Calculated properties

Task: estimate the a collision-limit estimate on PBE0-D3(BJ) result for the gas-phase reaction GaH2(NMe2) → GaH(NMe2) + H (remark: not checked against measurements).
Answer: log10 of the upper limit to the high-pressure-limit rate constant (s⁻¹) at 200 °C -19.3, log10 of the upper limit to the high-pressure-limit rate constant (s⁻¹) at 300 °C -13.0 and log10 of the upper limit to the high-pressure-limit rate constant (s⁻¹) at 400 °C -8.5

Q: What does rev-vdW-DF2 give for dissociation of adsorbed SiHCl2 into adsorbed SiHCl and an adsorbed Cl atom on Si-terminated IrSi(011) (axes b < a < c) (remark: this method missed its lab check)?
A: The activation energy from the adsorbed reactant is 0.09 eV.

Q: What does PBE0-D3(BJ)//ωB97X-D3(BJ) give for the gas-phase dissociation AlF3(SMe2) → AlF2(SMe2) + F (remark: not checked against measurements)?
A: The dissociation energy at 0 K is 6.76 eV.

Task: estimate the ωB97M-V/SMD//B3LYP-D4 with no outer waters result for aqueous [Ge(C2H4NO2)2(OH)2] (octahedral, singlet, ligand bound by 2 amine N and 2 carboxyl O; ligand, in any protonation state: glycinate).
Answer: energy of the highest occupied molecular orbital -10.419 eV, LUMO energy (may be a diffuse state) 0.740 eV, solvation energy from a continuum solvent model -166.9 kJ/mol and dipole magnitude 8.98 D

Q: What does harmonic transition-state theory on RPBE//rev-vdW-DF2 give for the surface step CH3CH(CH3)NCHCNC(CH3)CH3* + O* → CH3CH(CH3)NCHCNC(CH2)CH3* + OH* on the (111) face of nickel?
A: The common logarithm of the rate constant of the forward reaction in s⁻¹ per site, at 200 °C and unit coverages is 2.3, the common logarithm of the rate constant of the forward reaction in s⁻¹ per site, at 300 °C and unit coverages is 4.0, the common logarithm of the rate constant of the forward reaction in s⁻¹ per site, at 400 °C and unit coverages is 5.2 and the common logarithm of the rate constant of the back reaction in s⁻¹ per site, at 300 °C and unit coverages is 11.0.

Task: estimate the ωB97M-V/SMD//B3LYP-D4 result for the first intermediate in the aqueous cleavage of the Zn-O bond of Zn(OH)(H2O)2-OZn(OH)(H2O)2 (a cluster model of an oxide of In, Ga, Zn or Sn, such as IGZO or ITO) by two HF (3 further explicit waters, etchant at 1 mol/L, its parts already together, a path on which the metal first binds the new group; at this point: with the bond whole and a new group other than water on the metal).
Answer: Zn(central)–O(leaving) Wiberg index 0.16, intrinsic atomic orbital (IAO) charge on the Zn center 1.56 e, leaving O atom charge (IAO) -1.10 e and Wiberg bond index of the newly formed Zn–F bond 0.17

Task: estimate the r²SCAN-D4/SMD//B3LYP-D4 result for the aqueous cleavage of the Si-Si bond of Si(SiH3)F2-SiH3 (a cluster model of silicon) by F⁻ (3 further explicit waters, etchant at 1 mol/L, associative path) (remark: this method missed its lab check).
Answer: Gibbs free energy barrier at 25 °C (largest rise from the reactants or any preceding minimum) 54.7 kJ/mol and lg(k/s⁻¹) per bond from Eyring theory at 25 °C and c(etchant) = 1 mol/L 3.2

Q: What does r²SCAN ΔSCF on r²SCAN+rVV10 geometries give for an N atom (bonded to 2 C and Si, and to Ti of the surface; one of 2 alike) of intact adsorbed SiH(NMe2)3 on bare TiN(100) (coverage 0.86 per nm²) (remark: not checked against measurements)?
A: The initial-state part of the N 1s shift (relative to N bonded to 2 C and Si in gaseous SiH(NMe2)3, after adding the adsorbate-free surface's work function) is 0.70 eV.

Task: estimate the DD-r²SCAN result for substitutional Ge on the Zn site (Ge_Zn) in zinc-blende ZnS (F-43m) (most favourable atomic arrangement for each defect charge) (remark: not checked against measurements).
Answer: isotropic elastic dipole in charge state +1 with the Fermi level at the VBM (positive for lattice expansion) 5.1 eV

Q: What does PBEsol on r²SCAN geometries give for Ru on W's site in amorphous Ru46W28N26 (mean over sites) (remark: not checked against measurements; a learned potential made the glass; only 2 sites gave a value)?
A: The E_sub (vs. bulk Ru and bulk W) is 0.99 eV.

Q: What does r²SCAN + transition-state theory give for hydrogen interstitial (H_i) in a-In-Ga-Zn-O with In:Ga:Zn = 1:2:1 (mean of the values at the individual sites) (remark: a learned potential made the glass; not checked against measurements; in r2SCAN it would probably ionise first at some sites)?
A: The lg(k/s⁻¹) for the lowest-barrier H jump from metal to metal at 100 °C in charge state -1 is 1.8, the lg(k/s⁻¹) for the lowest-barrier H jump from metal to metal at 250 °C in charge state -1 is 5.0 and the lg(k/s⁻¹) for the lowest-barrier H jump from metal to metal at 400 °C in charge state -1 is 6.8.

Task: estimate the LAK on r²SCAN geometries result for an O atom (bonded to 1 In, 1 Ga and 1 Zn; 3.07 Å from the defect) at an O vacancy holding two H (charge +2; as one H on metal and a hydroxyl; the missing O was bonded to 1 In, 1 Ga and 2 Zn; nearest metals Ga at 1.9 Å, Zn at 2.0 Å, Zn at 2.2 Å, In at 3.1 Å and Ga at 3.5 Å) in amorphous multicomponent oxide with In, Ga and Zn cations in a mole ratio of 1:3:6 (remark: such values missed their lab check; a learned potential made the glass).
Answer: ¹⁷O quadrupolar coupling constant C_Q 4.09 MHz

Task: estimate the DFT (r2SCAN) result for Pca2₁ HfO2 with 6.25% Sc on cation sites and 3.12% F on anion sites (all stresses relaxed to zero, one SQS model Hf30Sc2O62F2, homogeneous (not domain-wall) switching with polar and spacer layers swapped) (remark: not checked against measurements; another path to the same state is lower).
Answer: activation barrier for ferroelectric switching 78.2 meV per formula unit

Task: estimate the HSE06 on r²SCAN geometries result for an In atom (bonded to 5 O; 3.95 Å from the defect) at an O vacancy holding one H (charge +1; as H on metal; the missing O was bonded to 1 In, 1 Ga and 2 Zn; nearest metals Ga at 1.8 Å, Zn at 2.0 Å, In at 2.1 Å, Zn at 2.7 Å and Zn at 3.0 Å) in amorphous multicomponent oxide with In, Ga and Zn cations in a mole ratio of 5:1:6 (remark: such values missed their lab check, which had only other elements; a learned potential made the glass).
Answer: nuclear quadrupole interaction constant C_Q(¹¹⁵In) 197 MHz

Task: estimate the DFT (r2SCAN) result for hexagonal trisilicon tetranitride (P6_3/m) (β-Si3N4-type phase, compressive loading in the [0001] direction, remaining stresses relaxed to zero) (remark: not checked against measurements; in r2SCAN an instability sets in before the peak; the crystal gives way abruptly).
Answer: ideal compressive strength (first maximum of the true stress) 269.4 GPa and nominal compressive strain at the stress maximum 25.5 %

Task: estimate the DFT (r2SCAN) result for m-phase ZrO2 (space group P21/c) with 12.5% Ce on the cation sublattice in a clustered, adjacent-site configuration (relaxed lattice, Zr28Ce4O64 simulation cell).
Answer: min(a_pc, b_pc, c_pc) 5.218 Å, intermediate pseudocubic lattice parameter 5.245 Å and maximum pseudocubic lattice parameter 5.401 Å

Q: What does RPBE//rev-vdW-DF2 give for the reaction Ta(C2H5)Cl4* + H* → TaCl4* + C2H6* on Al-terminated Al3Ta(110) (remark: a lower minimum lies just before the saddle)?
A: The ΔE‡ from the separately adsorbed reactants is 0.36 eV.

Task: estimate the ωB97M-V/SMD//B3LYP-D4 result for the aqueous cleavage of the Si-O bond of Si(OH)2-O in the ring Si(OH)2O(Si(OH)2O) (a cluster model of strained SiO2) by F⁻ (3 additional explicit H₂O, etchant at 1 mol L⁻¹, associative reaction path) (remark: this method missed its lab check).
Answer: Gibbs free energy barrier at 25 °C (largest rise from the reactants or any preceding minimum) 20.2 kJ/mol, lg(k/s⁻¹) per bond from Eyring theory at 25 °C and c(etchant) = 1 mol/L 9.3 and log k_2 (Eyring, per bond, k_2 in M⁻¹ s⁻¹, 25 °C, infinite dilution) 9.3

Q: What does rev-vdW-DF2 give for (CH3)3CNH adsorbed on the Mo/N-terminated (001) surface of β-Mo2N?
A: The net Bader charge of the adsorbate is -0.47 e, the adsorbate-induced work function change, one adsorbate per 1.08 nm² is -0.70 eV and the highest harmonic vibrational frequency of the adsorbate is 3334 cm^-1.

Q: What does hybrid DFT (HSE06) give for W migration by the interstitial mechanism in hexagonal La2O3 (P-3m1) (path: the lowest for long-range travel within one plane, charge +2) (remark: not checked against measurements)?
A: The migration barrier E_m is 2.29 eV, the activation volume for migration (positive when the barrier increases with pressure) is 28.6 Å^3, the dE_m/dε for in-plane biaxial strain, (001) plane (ε > 0 in tension) is -11 meV/%, the lowest (signed) strain coefficient of the migration energy among orientations, under uniaxial tension along [100] is -127 meV/% and the maximum strain derivative of the migration barrier over orientations, uniaxial stress along [100] (tensile strain positive) is 85 meV/%.

Task: estimate the r²SCAN with spin–orbit coupling + Boltzmann transport with a constant mean free path result for tetragonal AuLaSb2 (P4/nmm) (cell and coordinates from the r²SCAN meta-GGA) (remark: not checked against measurements; without dispersion, so weakly bound layers or chains may lie too far apart).
Answer: transverse orbital magnetoresistance Δρ/ρ at Bλ = 100 T nm (averaged over three axes) 2.0 %, transverse orbital magnetoresistance Δρ/ρ at Bλ = 1000 T nm (averaged over three axes) 61 %, orbital Δρ_∥/ρ_0 averaged over three axes at Bℓ = 100 T·nm 0.99 % and orbital Δρ_∥/ρ_0 averaged over three axes at Bℓ = 1000 T·nm 13 %

Q: What does ωB97M-V//ωB97X-D3(BJ) give for the gas-phase ion-pair formation e⁻ + BCl2(NHMe) → BCl2⁻ + NHMe⁺ (rearranged) + e⁻ (remark: not checked against measurements)?
A: The 0 K thermochemical threshold energy is 10.19 eV.

Task: estimate the PBE0-D3(BJ) result for the gas-phase reaction SiCl3OC(CH3)(CHC(CH3)(O)) → SiCl3OC(CH3)(CHC(CH2)(O)) + H (remark: not checked against measurements).
Answer: reaction enthalpy Δ_rH at T = 298 K 369.9 kJ/mol and reaction entropy at 298 K and 1 bar 110 J/(mol K)

Task: estimate the LC-ωPBE-D3(BJ)/SMD//B3LYP-D4 with no outer waters result for the aqueous conversion of [AlF4(H2O)2]⁻ (octahedral, singlet) to [AlF4(H2O)]⁻ (trigonal bipyramidal, singlet) (balanced by liquid water) (remark: not checked against measurements).
Answer: standard Gibbs free energy change at 25 °C -14.6 kJ/mol

Task: estimate the RPBE result for half-Heusler MgNiSb (F-43m).
Answer: unit-cell edge length a 6.1499 Å
In the lab, it shows a = 6.048 Å (cubic fluorite-like).

Q: What does r²SCAN with spin–orbit coupling + Boltzmann transport with a constant relaxation time give for orthorhombic Au3Hf (Pmmn) (relaxed using the r2SCAN functional, a the shortest axis and b the longest) (remark: the same calculation in r2SCAN missed its lab check on Hall coefficients for a constant mean free path; a component's sign depends on the scattering that is assumed; so anisotropic that a polycrystal's value can lie far from the mean)?
A: The 295 K ordinary Hall coeff. (low field, B along a, − for electrons, + for holes) is -4.00 ×10⁻¹⁰ m³/C, the ordinary Hall effect (OHE) coefficient in a weak b-axis magnetic field at 295 K (negative for electrons) is -0.947 ×10⁻¹⁰ m³/C, the ordinary weak-field Hall coefficient at 295 K with the field along the c axis (negative for electron-like carriers) is -1.07 ×10⁻¹⁰ m³/C and the ordinary Hall coefficient R_0 in the weak-field limit at 295 K, averaged over directions (negative for electron-like carriers) is -2.01 ×10⁻¹⁰ m³/C.

Task: estimate the rev-vdW-DF2//r²SCAN+rVV10 result for the reaction PH2* → PH* + H* (decomposition of an adsorbed fragment; the group's H moves to a surface Si atom that is two bonds from its site, and its P atom bonds to a surface Ge atom that is two bonds from its site) at the two atoms of one dimer (Si-PH2 and Si-H) on otherwise clean Si(001)-2×1 with one Ge atom replacing the atom at the nearest equivalent top site not bonded to the site (A = 2.36 nm² per surface cell) (remark: not checked against measurements; a bare dimer is flat rather than buckled in some state).
Answer: reaction energy to the product, at the best site found -0.54 eV

Task: estimate the ωB97M-V//ωB97X-D3(BJ) result for the F-loss channel forming NbF3(NCO)⁻ in DEA to gaseous NbF4(NCO) (remark: not checked against measurements; a ground state's spin is unsure; spin-contaminated).
Answer: 0 K thermochemical threshold energy 3.31 eV

Task: estimate the hybrid DFT (HSE06) result for an As dangling bond backed by one As atom, one Ga atom and one In atom near the Al2O3 interface with the As-terminated (001) face of In0.5Ga0.5As (0.9 Å below the upper Al2O3/As-terminated In0.5Ga0.5As(001) interface (interface 1), in the In0.5Ga0.5As) (remark: one site in one model; one charge is only metastable; the carrier is trapped on other atoms nearby; this method failed its lab check on Si and SiC).
Answer: defect transition level above the valence band of In0.5Ga0.5As for charge +1 → 0, without lattice relaxation after the transition 0.07 eV, E(q = 0, geometry of q = +1) − E(q = 0, relaxed geometry) 0.40 eV and ΔQ between the relaxed geometries of charge states +1 and 0 5.2 amu^½ Å

Q: What does optB88-vdW//rev-vdW-DF2 give for CCOH* dissociation to CCO* + H* at the (10-11) surface of ruthenium (remark: the same calculation in rev-vdW-DF2 missed its lab check)?
A: The activation energy from the adsorbed reactant is 1.07 eV.

Task: estimate the DFT (r2SCAN) result for a Cl interstitial (Cl_i) in cubic platinum dialuminide (Fm-3m) (other low-energy Cl position, neighbors Al ×2 and Pt ×2, 1.57 Å to the nearest regular Al lattice site, off-site host Al).
Answer: d_min(Cl-Al) 2.26 Å and d_min(Cl-Pt) 2.36 Å

Task: estimate the ωB97M-V/SMD//B3LYP-D4 with no outer waters result for aqueous [Au(S2O3)(H2O)]⁻ (linear, singlet, ligand bound by 1 S; ligand, in any protonation state: thiosulfate).
Answer: ligand S–Au Wiberg bond order 0.64 and Au–OH₂ bond order (Wiberg) 0.21